Crystal & System & Theory & Nearest-neighbor B–N distance [Å] & Spring constant for stretching between boron and the closest nitrogen atom [eV/Å²] & Nearest-neighbor B–Ga distance [Å] & Spring constant for stretching between boron and the closest gallium atom [eV/Å²] & 2nd to 4th shortest B–Ga interatomic distance [Å] & Bond-stretching force constant between boron and each of its 2nd to 4th closest gallium atoms [eV/Å²] \\
\hline
wurtzite GaN & B interstitial ($\mathrm{B_{i}}$), net charge +1 e & HSE06 & 1.27 & 69.8 & 1.94 & 16.0 & 2.45 & 2.7 \\